First-principles data

1. Ta8Au (I4/mmm, tetragonal): DFT-r2SCAN cell volume per atom 17.9 Å³/atom
2. Rb2Ga2SiGe (P-6m2, hexagonal), +1% biaxial strain parallel to (0001): DFT-PBEsol cell volume per atom 29.4 Å³/atom
3. Al4AsBi3 (Pmm2): DFT-HSE06 cell volume per atom 29.5 Å³/atom
4. SrGe2Se3 (P-3m1): DFT-r2SCAN cell volume per atom 25.3 Å³/atom
5. YAt3 (Cmcm, orthorhombic): r2SCAN+D3(BJ) cell volume per atom 40.1 Å³/atom
6. Sr6SeTe3S2 (C2): PET-MAD-S 1.6 (machine-learned potential) cell volume per atom 32.9 Å³/atom
7. RbNaZrF6 (P312, trigonal): DFT-r2SCAN cell volume per atom 19.1 Å³/atom
8. SrCa5O6 (C2/m): DFT-r2SCAN cell volume per atom 14.3 Å³/atom
9. In5N2P2Sb (R3m, rhombohedral): DFT-PBEsol cell volume per atom 22.6 Å³/atom
10. Cs2Na2OIBr (I4mm, tetragonal): DFT-r2SCAN cell volume per atom 32.8 Å³/atom
11. NaLa2TaO6 (P21/c, monoclinic): DFT-HSE06 cell volume per atom 13.9 Å³/atom
12. Mg3FeO4 (Pm-3m, cubic): SevenNet-l3i5 (machine-learned potential) (remark: not the ground state) cell volume per atom 9.8 Å³/atom
13. LaCoSn5 (P4/mmm): DFT-PBEsol cell volume per atom 23.2 Å³/atom
14. Cu2HgIn2Se3S2 (Cm): DFT-r2SCAN cell volume per atom 24.0 Å³/atom
15. Ca3ZnAl3In2 (P-62m, hexagonal): DFT-r2SCAN cell volume per atom 23.3 Å³/atom
16. HfPtGe2 (P4/nmm): mBEEF cell volume per atom 16.4 Å³/atom